DFT results

compound & system & theory & remark & result \\
\hline
the reaction AlBr2Cl* → AlBrCl* + Br* on Al-terminated D023-ZrAl3(110) & - & rev-vdW-DF2 & this method missed its lab check & forward activation barrier from the adsorbed reactant 0.05 eV; TS energy vs. gas-phase reactant -2.28 eV \\
bond-breaking step CH3CH(CH3)OH* → CH3CH(CH3)O* + H* on fluorine-precovered rhodium (111), 9.9 F nm⁻² & A = 1.01 nm² & rev-vdW-DF2 & this method missed its lab check on clean surfaces' barriers & forward activation barrier from the adsorbed reactant 1.75 eV; ΔΔE_TS (covered − clean, each vs. gas phase) 0.19 eV \\
elementary step cyclo[CH(O)CHCH2CH2CHCH]* → 1,3-CHD* + O* over Ir(100) & chd: 1,3-cyclohexadiene & RPBE//rev-vdW-DF2 & - & forward activation barrier from the adsorbed reactant 0.98 eV \\
the reaction Zr(CH3O)(MeCp)* → Zr(MeCp)* + CH3O* on Si-terminated ZrSi2(021) (axes c < a < b) & - & r2SCAN+rVV10//rev-vdW-DF2 & the same calculation in rev-vdW-DF2 missed its lab check & forward activation barrier from the adsorbed reactant 0.70 eV \\
reaction MoCp(CO)2(NO)* → MoCp(CO)2* + NO* on Mo(321) precovered with 10.8 NH per nm² & A = 1.67 nm² & rev-vdW-DF2 & this method missed its lab check on clean surfaces' barriers; the surface itself rearranges; an adsorbed state may be short-lived; it may split as it lands; the barrier may be far too high, as the path may not begin at the reactant's lowest pose; only an estimate, as no saddle converged & forward activation barrier from the adsorbed reactant 0.79 eV \\
reaction Ti(C6H6)2* → Ti(cyclo[CCHCHCHCHCH])(C6H6)* + H* on Si-terminated C54-TiSi2(111) precovered with 5.5 I per nm² & A = 1.82 nm² & RPBE//rev-vdW-DF2 & the barrier may be too low, as DFT didn't follow the whole path; the reactant is unbound in this method, so this means little & forward activation barrier from the adsorbed reactant 1.73 eV \\
Al(C2H5)3Cl* → Al(C2H5)2Cl* + C2H5* on Al/Ru-terminated RuAl(110) & - & RPBE//rev-vdW-DF2 & a bond is so stretched that an adsorbate may be little more than its pieces & forward activation barrier from the adsorbed reactant 0.29 eV \\
reaction Ru(CH2CHCHCH2)(PhEt)* → Ru(cyclo[C(CH2CH2)CHCHCHCHCH])(CH2CHCHCH2)* + H* on Ru(10-15) precovered with 1.2 PhEt per nm² & 1.69 nm² cell, PhEt: ethylbenzene & optB88-vdW//rev-vdW-DF2 & the same calculation in rev-vdW-DF2 missed its lab check on clean surfaces' barriers; an adsorbate's ring lies on the surface, and has nearly left its metal; the barrier may be too high, as the path starts above the reactants' lowest state & forward activation barrier from the adsorbed reactant 1.08 eV \\
splitting of chemisorbed CH2NH into adsorbed CHNH and a hydrogen adatom on Al-terminated Ni2Al3(10-11) & - & r2SCAN+rVV10//rev-vdW-DF2 & the same calculation in rev-vdW-DF2 missed its lab check & forward activation barrier from the adsorbed reactant 0.80 eV; TS energy vs. gas-phase reactant -2.00 eV \\
SiH3CH3* dissociation to SiH2CH3* and H* on the Co/Si-terminated CoSi(100) surface with 13.7 preadsorbed Si atoms per nm² & A = 1.17 nm² & RPBE//rev-vdW-DF2 & the reactant is unbound in this method, so this means little & forward activation barrier from the adsorbed reactant 0.75 eV \\
SiH2Cl2* → SiHCl2* + H* step on Si-terminated CoSi2(111) at an N,N'-diisopropylacetamidinate (iPr-amd) precoverage of 1.3 nm⁻² & 1.49 nm² cell, iPr-amd: N,N'-diisopropylacetamidinate & rev-vdW-DF2 & this method missed its lab check on clean surfaces' barriers & forward activation barrier from the adsorbed reactant 0.78 eV; activation barrier for the back reaction starting from separately adsorbed products 1.91 eV; TS energy vs. gas-phase reactant 0.42 eV \\
reaction AlH3(N(CH3)3)* → AlH2(N(CH3)3)* + H* on Al/Sc-terminated Al3Sc(111) precovered with 2.5 (MeCp) per nm² & A = 2.03 nm² & rev-vdW-DF2 & this method missed its lab check on clean surfaces' barriers; the surface itself rearranges; the layer rearranges into a higher form than its reference, and a lower one may exist; it may split as it lands; may include a further rebuilding of the surface & forward activation barrier from the adsorbed reactant 0.29 eV \\
the reaction CH3NCH* → CH3N* + CH* on Al/Cu-terminated θ-CuAl2(101) & - & RPBE//rev-vdW-DF2 & a lower path, on which other bonds change too, may exist & forward activation barrier from the adsorbed reactant 1.68 eV \\
cyclo[C(CH2CH3)(SiH3)CHCHCHCH]* → (EtCp)* + SiH3* on the Ni/Si-terminated NiSi(010) surface (axes b < a < c) & - & optB88-vdW//rev-vdW-DF2 & the same calculation in rev-vdW-DF2 missed its lab check & forward activation barrier from the adsorbed reactant 1.31 eV; TS energy vs. gas-phase reactant -1.20 eV \\
the reaction cyclo[CCHCHCHCH]* → CHCHCHCHC* on Pt(111) & - & rev-vdW-DF2 & this method missed its lab check & forward activation barrier from the adsorbed reactant 1.26 eV \\
reaction Ni(iPr-amd)2* → Ni(iPr-amd)* + iPr-amd* on Al/Ni-terminated NiAl(110) precovered with 2.4 CH3 per nm² & 1.64 nm² cell, iPr-amd: N,N'-diisopropylacetamidinate & optB88-vdW//rev-vdW-DF2 & the same calculation in rev-vdW-DF2 missed its lab check on clean surfaces' barriers; only an estimate, as no saddle converged & forward activation barrier from the adsorbed reactant 0.60 eV \\
reaction Hf(CH3O)(MeCp)* → Hf(CH3O)* + (MeCp)* on Hf/N-terminated HfN(100) & - & RPBE//rev-vdW-DF2 & - & forward activation barrier from the adsorbed reactant 2.26 eV \\
SiI3CH3* → SiI2CH3* + I* on the Mo/Si-terminated (110) surface of tetragonal MoSi2 & - & rev-vdW-DF2 & this method missed its lab check; the saddle has no imaginary mode on a rigid slab; the barrier may be too low, as DFT didn't follow the whole path; an earlier saddle may be higher & forward activation barrier from the adsorbed reactant 0.27 eV; TS energy vs. gas-phase reactant -2.65 eV \\
the reaction H2* → 2 H* on Al-terminated γ-TiAl(110) precovered with 13.9 N per nm² & 1.37 nm² cell & r2SCAN+rVV10//rev-vdW-DF2 & the same calculation in rev-vdW-DF2 missed its lab check on clean surfaces' barriers; the surface itself rearranges; the layer rearranges into a lower form than its reference; an adsorbed state may be short-lived; the layer has a lower arrangement that the search missed; counts from the reactant's rearranged layer; the top may be too high, as its layer is in a higher form than the reactant's; may include a further rebuilding of the surface; a lower path may have been missed; the slab's lower magnetic state isn't used & forward activation barrier from the adsorbed reactant 0.58 eV \\
the reaction Si2H6* → SiH3SiH2* + H* on Si-terminated tetragonal WSi2(112) precovered with 9.6 Si per nm² & 1.24 nm² cell & optB88-vdW//rev-vdW-DF2 & the same calculation in rev-vdW-DF2 missed its lab check on clean surfaces' barriers; the surface itself rearranges & forward activation barrier from the adsorbed reactant 0.52 eV; activation barrier for the back reaction starting from separately adsorbed products 1.17 eV; TS energy vs. gas-phase reactant -0.19 eV; ΔΔE_TS (covered − clean, each vs. gas phase) -0.10 eV \\
elementary step Mo(NH3)(PF3)2* → Mo(PF3)2* + NH3* on the Mo/N termination of β-Mo2N(001) & - & optB88-vdW//rev-vdW-DF2 & the same calculation in rev-vdW-DF2 missed its lab check & forward activation barrier from the adsorbed reactant 0.71 eV \\